Simulation summary

According to TM, CaMg2Ga2 (I4/mmm, #139) (remark: doubtful: the cell isn't fully relaxed) has a density of states within about 0.2 eV of the Fermi level of 0.475 states/eV per atom.

According to DFT (PBEsol), Ba3Sr (Cmmm, #65) has a density of states within about 0.2 eV of the Fermi level of 1.242 states/eV per atom, a Drude plasma energy (mean over directions) of 2.494 eV and a resistivity times mean free path, ρλ (mean over directions) of 28.24 10⁻¹⁶ Ω m².

According to hybrid DFT (HSE06), Ti3Sn (Pmmn, #59) (constrained to the Ti3Al lattice) has a density of states within about 0.2 eV of the Fermi level of 0.728 states/eV per atom.

At the AM05 level, rock-salt zinc telluride (Fm-3m, #225) shows a density of states within about 0.2 eV of the Fermi level of 0.489 states/eV per atom and a mean Fermi velocity of 6.349 10⁵ m/s.